Relaxed structures from a DFT study of N on Si's site at the extrinsic stacking fault on (111) in Si (Fd-3m)

They can include metastable forms, forms that only their symmetry keeps from distorting, and reference structures, such as a clean host or a free molecule. Many lattices were held, and may come from another functional. Learned potentials proposed many of the starting structures, and made any amorphous part.

A periodic cell with the fault and a point defect at one site (1 N and 239 Si atoms), relaxed in r2SCAN:
240
Lattice="11.54 -6.6626 0 0 13.3252 0 0 0 31.4439" pbc="T T T"
Si 5.776 -3.335 0.001
Si 5.764 3.328 0.001
Si 0 6.669 0.001
Si 0 0 2.349
Si 7.694 0 2.349
Si 3.847 6.662 2.349
Si 5.78 -3.337 2.363
Si 9.619 -3.333 2.356
Si 3.844 -0.001 2.356
Si 1.921 3.329 2.356
Si 5.76 3.325 2.363
Si 9.617 3.334 2.356
Si 0 6.674 2.363
Si 7.696 6.661 2.356
Si 1.923 9.996 2.356
Si 1.92 -1.109 3.144
Si 5.771 -1.112 3.137
Si 9.618 -1.109 3.137
Si 0 2.216 3.144
Si 7.692 2.22 3.137
Si 1.923 5.553 3.137
Si 5.769 5.551 3.137
Si 9.62 5.554 3.144
Si 3.848 8.883 3.137
Si 7.706 -4.449 3.162
Si 3.834 2.213 3.162
Si 0 8.898 3.162
Si 7.716 -4.455 5.53
Si 1.918 -1.107 5.505
Si 5.771 -1.113 5.492
Si 9.618 -1.108 5.493
Si 0 2.214 5.505
Si 3.824 2.207 5.53
Si 7.691 2.221 5.493
Si 5.769 5.549 5.492
Si 1.922 5.554 5.492
Si 9.622 5.555 5.505
Si 0 8.91 5.531
Si 3.849 8.884 5.492
Si 9.651 -5.572 6.339
Si 3.845 -2.22 6.276
Si 7.697 -2.222 6.28
Si 1.889 1.091 6.339
Si 5.768 1.108 6.28
Si 9.616 1.113 6.28
Si 0 4.44 6.276
Si 3.843 4.441 6.28
Si 7.695 4.442 6.276
Si 1.925 7.776 6.28
Si 5.772 7.77 6.28
Si 0 11.143 6.339
Si 3.838 -2.216 8.628
Si 7.691 -2.22 8.633
Si 5.772 1.112 8.633
Si 9.616 1.108 8.633
Si 0 4.432 8.628
Si 3.849 4.443 8.633
Si 7.701 4.446 8.628
Si 1.923 7.77 8.633
Si 5.767 7.774 8.633
Si 9.663 -5.579 8.725
Si 1.876 1.083 8.725
Si 0 11.158 8.725
Si 5.762 -3.327 9.405
Si 9.612 -3.336 9.413
Si 3.845 0.005 9.413
Si 7.693 0 9.419
Si 1.927 3.327 9.413
Si 5.777 3.335 9.405
Si 9.622 3.33 9.413
Si 0 6.654 9.405
Si 3.846 6.662 9.419
Si 7.694 6.668 9.412
Si 1.918 9.992 9.413
Si 0 -0.001 9.743
Si 9.66 -3.424 11.754
Si 5.754 -3.323 11.753
Si 3.745 0.008 11.754
Si 7.693 -0.001 11.768
Si 1.879 3.239 11.754
Si 5.785 3.339 11.753
Si 9.674 3.414 11.754
Si 0 6.645 11.753
Si 3.846 6.662 11.768
Si 7.794 6.671 11.754
Si 1.865 10.077 11.754
N 0 13.323 11.751
Si 1.659 -0.959 12.434
Si 0 1.915 12.434
Si 9.88 5.704 12.435
Si 7.685 -4.437 12.529
Si 9.634 -1.168 12.54
Si 5.712 -1.098 12.54
Si 3.855 2.225 12.529
Si 7.734 2.264 12.54
Si 1.905 5.494 12.54
Si 5.828 5.565 12.54
Si 0 8.873 12.53
Si 3.806 8.926 12.54
Si 1.868 -1.079 14.829
Si 0 2.156 14.829
Si 9.673 5.584 14.83
Si 7.686 -4.438 14.899
Si 5.756 -1.107 14.906
Si 9.621 -1.126 14.906
Si 3.855 2.225 14.899
Si 7.704 2.23 14.906
Si 1.92 5.537 14.906
Si 5.784 5.556 14.906
Si 0 8.874 14.899
Si 3.836 8.893 14.906
Si 9.633 -3.358 15.659
Si 5.763 -3.328 15.692
Si 0 -0.001 15.748
Si 3.817 -0.001 15.659
Si 7.694 -0.001 15.681
Si 1.908 3.305 15.659
Si 5.777 3.334 15.692
Si 9.631 3.357 15.659
Si 0 6.654 15.692
Si 3.847 6.662 15.681
Si 7.724 6.661 15.659
Si 1.909 10.02 15.659
Si 5.771 -3.332 18.042
Si 9.629 -3.344 18.022
Si 3.831 -0.005 18.022
Si 7.694 -0.001 18.034
Si 1.912 3.319 18.022
Si 5.77 3.33 18.042
Si 9.621 3.346 18.023
Si 0.001 6.663 18.042
Si 3.847 6.662 18.034
Si 7.709 6.658 18.022
Si 1.92 10.009 18.022
Si 0 -0.001 18.088
Si 9.614 -5.551 18.845
Si 3.845 -2.22 18.826
Si 7.704 -2.226 18.816
Si 1.927 1.111 18.845
Si 5.762 1.103 18.816
Si 9.616 1.12 18.817
Si 0.001 4.438 18.826
Si 3.838 4.437 18.817
Si 7.696 4.442 18.826
Si 1.925 7.783 18.817
Si 5.779 7.766 18.817
Si 0 11.1 18.845
Si 9.615 -5.551 21.218
Si 3.846 -2.221 21.204
Si 7.698 -2.223 21.197
Si 1.926 1.111 21.218
Si 5.767 1.107 21.197
Si 9.616 1.114 21.198
Si 0 4.44 21.204
Si 3.843 4.44 21.197
Si 7.695 4.442 21.204
Si 1.925 7.777 21.197
Si 5.774 7.769 21.197
Si 0 11.101 21.218
Si 5.772 -3.333 21.989
Si 9.617 -3.33 22.001
Si 0 -0.001 22.004
Si 3.849 -0.002 22.001
Si 7.694 -0.001 21.989
Si 1.923 3.333 22.001
Si 5.769 3.329 21.989
Si 9.615 3.33 22.001
Si 0.001 6.664 21.989
Si 3.847 6.662 21.989
Si 7.692 6.66 22.001
Si 1.926 9.992 22.001
Si 5.771 -3.332 24.349
Si 7.693 -0.001 24.35
Si 5.769 3.33 24.349
Si 0 6.663 24.349
Si 3.847 6.662 24.35
Si 9.617 -3.33 24.357
Si 0 -0.001 24.36
Si 3.848 -0.002 24.357
Si 1.923 3.333 24.357
Si 9.615 3.33 24.358
Si 7.692 6.661 24.357
Si 1.925 9.993 24.357
Si 7.693 -4.442 25.142
Si 1.925 -1.112 25.146
Si 5.772 -1.113 25.142
Si 9.617 -1.109 25.142
Si 0 2.222 25.146
Si 3.847 2.221 25.142
Si 7.691 2.22 25.142
Si 1.923 5.554 25.142
Si 5.768 5.55 25.142
Si 9.615 5.551 25.146
Si 0 8.882 25.142
Si 3.849 8.882 25.142
Si 7.693 -4.442 27.501
Si 1.925 -1.112 27.505
Si 5.771 -1.112 27.502
Si 9.617 -1.109 27.502
Si 0 2.222 27.505
Si 3.847 2.221 27.501
Si 7.692 2.22 27.502
Si 1.923 5.553 27.502
Si 5.769 5.551 27.502
Si 9.615 5.551 27.505
Si 0 8.883 27.501
Si 3.848 8.883 27.502
Si 9.616 -5.552 28.29
Si 3.849 -2.223 28.295
Si 7.694 -2.222 28.291
Si 1.924 1.11 28.29
Si 5.769 1.109 28.291
Si 9.616 1.111 28.291
Si 0 4.444 28.295
Si 3.846 4.441 28.291
Si 7.691 4.44 28.295
Si 1.924 7.774 28.291
Si 5.771 7.772 28.291
Si 0 11.104 28.29
Si 9.617 -5.552 30.649
Si 1.924 1.11 30.649
Si 9.617 1.112 30.65
Si 3.845 4.441 30.65
Si 0 11.104 30.649
Si 3.85 -2.223 30.656
Si 7.695 -2.222 30.65
Si 5.768 1.109 30.65
Si 0 4.445 30.656
Si 7.69 4.44 30.656
Si 1.923 7.775 30.65
Si 5.772 7.772 30.65
Si 9.617 -3.333 31.44
Si 0 0 31.436
Si 3.845 0 31.44
Si 7.693 0 31.436
Si 1.923 3.33 31.44
Si 9.617 3.332 31.441
Si 3.847 6.662 31.436
Si 7.695 6.662 31.44
Si 1.923 9.995 31.441

A periodic cell with the fault and a point defect at one site (1 N and 239 Si atoms), relaxed in r2SCAN:
240
Lattice="11.54 -6.6626 0 0 13.3252 0 0 0 31.4439" pbc="T T T"
Si 5.77 -3.32 0.001
Si 9.627 -3.337 0.001
Si 9.606 3.326 0.001
Si 0.01 6.656 0.001
Si 7.684 6.656 0.001
Si 1.924 10.006 0.001
Si 3.847 0.069 0.076
Si 1.984 3.296 0.076
Si 5.709 3.296 0.077
Si 5.757 -3.278 2.349
Si 9.671 -3.346 2.349
Si 9.563 3.316 2.349
Si 0.04 6.624 2.349
Si 7.653 6.623 2.349
Si 1.938 10.048 2.349
Si 7.699 -0.003 2.351
Si 3.847 6.668 2.351
Si 11.535 6.66 2.35
Si 3.847 0.298 2.454
Si 2.184 3.182 2.454
Si 5.51 3.181 2.455
Si 7.694 -4.442 3.123
Si 9.63 -1.118 3.125
Si 1.966 -1.021 3.129
Si 5.729 -1.021 3.129
Si 0.1 2.213 3.129
N 3.847 2.222 3.131
Si 7.594 2.213 3.129
Si 1.98 5.471 3.129
Si 5.713 5.47 3.129
Si 9.604 5.545 3.125
Si 0 8.884 3.123
Si 3.847 8.899 3.125
Si 3.847 2.222 5.142
Si 7.694 -4.442 5.473
Si 1.918 -1.105 5.472
Si 5.776 -1.105 5.472
Si 9.623 -1.114 5.477
Si 0.002 2.214 5.472
Si 7.692 2.214 5.472
Si 9.61 5.549 5.477
Si 1.931 5.555 5.472
Si 5.763 5.555 5.472
Si 0 8.884 5.472
Si 3.847 8.891 5.477
Si 1.972 1.139 6.161
Si 5.721 1.139 6.161
Si 3.847 4.386 6.162
Si 3.847 -2.211 6.254
Si 7.696 -2.221 6.254
Si 9.618 1.109 6.254
Si 0.008 4.437 6.254
Si 7.685 4.437 6.254
Si 11.538 4.442 6.254
Si 1.925 7.776 6.254
Si 5.769 7.776 6.254
Si 9.616 7.771 6.254
Si 1.956 1.13 8.546
Si 5.737 1.13 8.546
Si 3.846 4.404 8.546
Si 9.619 -5.55 8.606
Si 3.846 -2.219 8.607
Si 7.69 -2.22 8.606
Si 9.614 1.112 8.606
Si 0.001 4.441 8.607
Si 7.691 4.441 8.607
Si 1.922 7.77 8.606
Si 5.77 7.77 8.606
Si 0.002 11.105 8.606
Si 9.615 -3.329 9.391
Si 0.022 0.013 9.356
Si 3.846 0.006 9.378
Si 7.67 0.013 9.356
Si 11.537 -0.001 9.391
Si 1.928 3.328 9.379
Si 5.764 3.328 9.379
Si 9.617 3.334 9.391
Si 3.846 6.637 9.356
Si 7.695 6.662 9.391
Si 1.925 9.992 9.391
Si 5.767 9.992 9.391
Si 9.616 -3.33 11.745
Si 0.013 0.008 11.722
Si 3.846 0.004 11.737
Si 7.68 0.008 11.722
Si 11.538 0 11.745
Si 1.927 3.329 11.737
Si 5.766 3.329 11.738
Si 9.617 3.333 11.745
Si 3.846 6.648 11.722
Si 7.695 6.662 11.745
Si 1.924 9.993 11.745
Si 5.769 9.993 11.745
Si 7.693 -4.442 12.535
Si 1.926 -1.109 12.53
Si 5.767 -1.109 12.529
Si 9.607 -1.105 12.523
Si 0.003 2.223 12.53
Si 3.846 2.221 12.535
Si 7.69 2.223 12.53
Si 1.923 5.549 12.53
Si 5.77 5.549 12.53
Si 9.626 5.558 12.523
Si 0 8.884 12.535
Si 3.846 8.872 12.523
Si 7.693 -4.442 14.91
Si 1.924 -1.109 14.908
Si 5.769 -1.109 14.908
Si 9.612 -1.108 14.903
Si 0.001 2.221 14.908
Si 3.847 2.221 14.912
Si 7.692 2.221 14.908
Si 1.924 5.551 14.908
Si 5.77 5.551 14.908
Si 9.621 5.555 14.903
Si 0 8.884 14.91
Si 3.847 8.878 14.903
Si 9.617 -3.33 15.697
Si 0.002 0.001 15.7
Si 3.847 0 15.701
Si 7.692 0.001 15.7
Si 11.538 -0.001 15.696
Si 1.923 3.331 15.702
Si 5.77 3.331 15.701
Si 9.616 3.333 15.697
Si 3.847 6.661 15.7
Si 7.695 6.662 15.697
Si 1.925 9.993 15.697
Si 5.768 9.993 15.696
Si 5.77 -3.331 18.053
Si 9.617 -3.331 18.053
Si 0.001 0 18.055
Si 3.847 0 18.057
Si 7.693 0 18.055
Si 1.924 3.331 18.057
Si 5.77 3.331 18.056
Si 9.617 3.332 18.053
Si 0 6.662 18.053
Si 3.847 6.662 18.055
Si 7.694 6.662 18.053
Si 1.924 9.994 18.053
Si 9.617 -5.552 18.845
Si 3.847 -2.221 18.845
Si 7.693 -2.221 18.845
Si 1.923 1.11 18.848
Si 5.771 1.11 18.848
Si 9.617 1.111 18.845
Si 0 4.442 18.846
Si 3.847 4.442 18.848
Si 7.694 4.442 18.845
Si 1.923 7.773 18.845
Si 5.771 7.773 18.845
Si 0.001 11.104 18.845
Si 9.617 -5.552 21.224
Si 3.847 -2.221 21.222
Si 7.694 -2.221 21.223
Si 1.922 1.11 21.226
Si 5.772 1.109 21.226
Si 9.617 1.111 21.223
Si 0 4.442 21.222
Si 3.847 4.444 21.227
Si 7.695 4.442 21.222
Si 1.924 7.773 21.223
Si 5.771 7.773 21.223
Si 0.001 11.104 21.223
Si 5.77 -3.331 22.014
Si 9.617 -3.331 22.015
Si 3.847 -0.001 22.015
Si 7.696 -0.001 22.02
Si 1.923 3.332 22.015
Si 5.772 3.332 22.014
Si 9.617 3.332 22.015
Si 0 6.663 22.014
Si 3.847 6.665 22.021
Si 7.694 6.663 22.015
Si 11.538 6.661 22.02
Si 1.924 9.994 22.015
Si 5.77 -3.331 24.371
Si 9.618 -3.332 24.372
Si 3.847 -0.001 24.371
Si 7.699 -0.003 24.381
Si 1.923 3.332 24.371
Si 5.772 3.332 24.37
Si 9.617 3.331 24.372
Si 0.001 6.662 24.372
Si 3.847 6.668 24.381
Si 7.693 6.662 24.372
Si 11.536 6.66 24.381
Si 1.924 9.995 24.372
Si 7.694 -4.442 25.158
Si 1.924 -1.111 25.161
Si 5.77 -1.111 25.161
Si 9.625 -1.115 25.171
Si 0 2.221 25.161
Si 3.847 2.221 25.153
Si 7.694 2.221 25.161
Si 9.609 5.548 25.17
Si 1.923 5.552 25.161
Si 5.771 5.552 25.161
Si 0.001 8.883 25.158
Si 3.847 8.893 25.17
Si 7.694 -4.442 27.515
Si 1.922 -1.11 27.52
Si 5.772 -1.11 27.52
Si 9.634 -1.12 27.535
Si 0 2.219 27.52
Si 3.847 2.221 27.509
Si 7.693 2.219 27.52
Si 9.6 5.542 27.534
Si 1.925 5.553 27.52
Si 5.768 5.553 27.52
Si 0 8.883 27.515
Si 3.847 8.902 27.534
Si 3.847 -2.195 28.337
Si 7.698 -2.221 28.304
Si 1.925 1.111 28.298
Si 5.768 1.111 28.299
Si 9.62 1.107 28.304
Si 0.023 4.429 28.337
Si 3.847 4.44 28.298
Si 7.671 4.428 28.337
Si 11.535 4.441 28.304
Si 1.926 7.777 28.304
Si 5.769 7.777 28.304
Si 9.614 7.769 28.304
Si 3.847 -2.176 30.712
Si 7.701 -2.22 30.66
Si 1.93 1.114 30.653
Si 5.764 1.114 30.653
Si 9.62 1.104 30.66
Si 0.04 4.419 30.712
Si 3.847 4.435 30.653
Si 7.654 4.418 30.712
Si 11.533 4.442 30.659
Si 1.928 7.779 30.66
Si 5.766 7.779 30.66
Si 9.614 7.766 30.66
Si 0.004 0.002 31.44
Si 7.69 0.002 31.44
Si 3.847 6.659 31.44

A periodic cell with the fault and a point defect at one site (1 N and 239 Si atoms), relaxed in r2SCAN:
240
Lattice="11.54 -6.6626 0 0 13.3252 0 0 0 31.4439" pbc="T T T"
Si 0 0.001 2.001
Si 5.777 -3.334 2.336
Si 9.624 -3.329 2.331
Si 3.845 -0.006 2.331
Si 7.694 0.001 2.331
Si 1.916 3.334 2.331
Si 5.764 3.328 2.336
Si 9.612 3.337 2.331
Si 0 6.671 2.336
Si 3.847 6.663 2.331
Si 7.695 6.656 2.331
Si 1.929 10 2.331
Si 1.875 -1.081 3.021
Si 0 2.166 3.021
Si 9.666 5.581 3.021
Si 7.701 -4.445 3.114
Si 5.772 -1.112 3.113
Si 9.618 -1.107 3.113
Si 3.839 2.217 3.114
Si 7.691 2.221 3.113
Si 1.923 5.555 3.113
Si 5.769 5.551 3.113
Si 0 8.893 3.114
Si 3.849 8.884 3.113
Si 1.892 -1.09 5.406
Si 0.001 2.184 5.406
Si 9.651 5.572 5.406
Si 7.696 -4.441 5.467
Si 5.769 -1.107 5.466
Si 9.617 -1.112 5.466
Si 3.846 2.221 5.467
Si 7.697 2.223 5.466
Si 1.925 5.55 5.466
Si 5.773 5.555 5.466
Si 0.001 8.886 5.467
Si 3.845 8.885 5.466
Si 9.623 -5.554 6.239
Si 3.825 -2.207 6.216
Si 1.919 1.108 6.239
Si 0.001 4.417 6.216
Si 7.717 4.456 6.216
Si 0.001 11.111 6.239
Si 7.692 -2.22 6.252
Si 5.772 1.114 6.252
Si 9.62 1.11 6.252
Si 3.85 4.442 6.252
Si 1.923 7.772 6.252
Si 5.771 7.777 6.252
Si 9.622 -5.553 8.599
Si 3.836 -2.213 8.583
Si 7.694 -2.22 8.607
Si 1.922 1.109 8.599
Si 5.772 1.113 8.607
Si 9.619 1.11 8.607
Si 0.001 4.428 8.583
Si 3.85 4.443 8.607
Si 7.707 4.45 8.583
Si 1.924 7.773 8.607
Si 5.771 7.775 8.607
Si 0.002 11.109 8.599
Si 5.762 -3.325 9.382
Si 9.619 -3.333 9.388
Si 0.002 0.001 9.393
Si 3.846 0.002 9.388
Si 7.695 0.001 9.394
Si 1.924 3.329 9.388
Si 5.781 3.338 9.382
Si 9.62 3.334 9.388
Si 0.002 6.653 9.382
Si 3.848 6.664 9.394
Si 7.697 6.664 9.388
Si 1.923 9.997 9.388
Si 5.767 -3.328 11.742
Si 9.619 -3.332 11.746
Si 0.002 0.001 11.749
Si 3.847 0.001 11.746
Si 7.695 0.001 11.749
Si 1.924 3.331 11.745
Si 5.776 3.335 11.742
Si 9.619 3.333 11.745
Si 0.002 6.658 11.742
Si 3.848 6.663 11.75
Si 7.697 6.663 11.746
Si 1.924 9.996 11.745
Si 7.693 -4.44 12.534
Si 1.925 -1.11 12.54
Si 5.77 -1.109 12.539
Si 9.618 -1.112 12.539
Si 0.002 2.221 12.54
Si 3.851 2.223 12.534
Si 7.696 2.222 12.538
Si 1.925 5.551 12.539
Si 5.773 5.554 12.539
Si 9.619 5.553 12.54
Si 0.002 8.881 12.534
Si 3.847 8.885 12.539
Si 7.694 -4.442 14.914
Si 1.924 -1.111 14.917
Si 5.771 -1.111 14.916
Si 9.618 -1.111 14.916
Si 0.001 2.221 14.917
Si 3.848 2.221 14.914
Si 7.695 2.221 14.916
Si 1.924 5.552 14.916
Si 5.771 5.552 14.916
Si 9.618 5.552 14.917
Si 0.001 8.883 14.914
Si 3.847 8.884 14.916
Si 5.771 -3.331 15.707
Si 9.617 -3.331 15.708
Si 0.001 0 15.708
Si 3.848 0 15.708
Si 7.694 0 15.707
Si 1.924 3.331 15.708
Si 5.771 3.331 15.707
Si 9.618 3.331 15.708
Si 0.001 6.662 15.707
Si 3.848 6.662 15.707
Si 7.694 6.663 15.708
Si 1.924 9.993 15.708
Si 5.77 -3.332 18.062
Si 9.617 -3.331 18.064
Si 0 -0.001 18.063
Si 3.847 -0.002 18.064
Si 7.694 -0.001 18.063
Si 1.923 3.332 18.064
Si 5.77 3.331 18.062
Si 9.616 3.331 18.064
Si 0 6.662 18.062
Si 3.847 6.662 18.063
Si 7.693 6.661 18.064
Si 1.925 9.993 18.064
Si 9.616 -5.553 18.852
Si 3.848 -2.223 18.858
Si 7.693 -2.222 18.854
Si 1.924 1.11 18.852
Si 5.77 1.11 18.854
Si 9.617 1.109 18.854
Si 0 4.443 18.858
Si 3.847 4.441 18.854
Si 7.692 4.44 18.858
Si 1.923 7.772 18.854
Si 5.77 7.773 18.854
Si 0 11.103 18.852
Si 7.693 -2.223 21.231
Si 1.923 1.11 21.229
Si 5.768 1.109 21.231
Si 9.616 1.11 21.231
Si -0.001 4.446 21.239
Si 3.845 4.44 21.231
Si 7.688 4.438 21.239
Si 1.923 7.773 21.231
Si 5.77 7.771 21.231
Si 9.615 7.772 21.229
Si -0.001 11.102 21.229
Si 3.851 11.1 21.239
Si 9.616 -3.333 22.023
Si 3.846 -0.001 22.023
Si 7.692 -0.001 22.021
Si 1.923 3.33 22.023
Si 5.761 3.325 22.033
Si 9.616 3.33 22.023
Si -0.001 6.671 22.033
Si 3.846 6.661 22.021
Si 7.692 6.662 22.023
Si 1.922 9.992 22.023
Si 5.777 9.988 22.033
Si -0.001 13.324 22.015
Si 9.617 -3.331 24.38
Si 3.845 -0.003 24.38
Si 7.692 -0.001 24.376
Si 1.921 3.331 24.38
Si 5.753 3.321 24.395
Si 9.614 3.331 24.38
Si -0.001 6.68 24.395
Si 3.846 6.662 24.376
Si 7.692 6.66 24.38
Si 1.924 9.994 24.38
Si 5.785 9.984 24.395
Si -0.001 13.324 24.369
Si 5.772 -1.115 25.164
Si 9.617 -1.107 25.164
Si -0.001 2.218 25.158
Si 3.823 2.207 25.197
Si 7.688 2.22 25.164
Si 5.766 5.548 25.164
Si 1.921 5.555 25.163
Si 9.617 5.552 25.158
Si -0.001 8.908 25.197
Si 3.85 8.882 25.164
Si 7.714 8.87 25.196
Si 1.92 12.215 25.158
Si 1.916 -1.107 27.513
Si 5.771 -1.117 27.519
Si 9.62 -1.105 27.519
Si -0.001 2.214 27.513
Si 7.685 2.221 27.519
Si 5.766 5.545 27.519
Si 1.918 5.557 27.519
Si 9.621 5.555 27.513
Si 3.852 8.884 27.519
Si 7.731 -4.465 27.571
Si 3.807 2.198 27.572
Si 11.539 2.266 27.572
Si 3.842 -2.219 28.3
Si 7.702 -2.227 28.304
Si 5.759 1.105 28.304
Si 9.616 1.121 28.304
Si -0.001 4.438 28.3
Si 3.836 4.435 28.304
Si 7.696 4.443 28.3
Si 1.921 7.784 28.304
Si 5.779 7.768 28.304
Si 9.675 -5.587 28.378
Si 1.862 1.075 28.379
Si -0.001 11.174 28.379
Si 7.733 -2.26 30.652
Si 3.851 -2.224 30.654
Si 5.715 1.096 30.652
Si 9.63 1.166 30.652
Si -0.001 4.448 30.654
Si 3.806 4.403 30.652
Si 7.687 4.439 30.654
Si 1.908 7.828 30.652
Si 5.823 7.758 30.652
Si 9.874 -5.701 30.756
Si 1.663 0.961 30.757
Si 0 11.405 30.757
Si 9.673 -3.412 31.432
Si 5.783 -3.339 31.428
N 0 0.001 31.432
Si 3.747 -0.008 31.432
Si 7.693 0.001 31.426
Si 1.865 3.25 31.432
Si 5.756 3.324 31.428
Si 9.658 3.423 31.432
Si -0.001 6.679 31.428
Si 3.846 6.663 31.426
Si 7.792 6.655 31.432
Si 1.881 10.085 31.432
